First-principles data

## Sr2TiSnO6 (space group I4/m)
revTPSS results
remark: doubtful: it includes the strain energy of another functional's geometry
mixing enthalpy with respect to I4/mcm SrTiO3 and I4/mcm SrSnO3: 4.631 meV atom⁻¹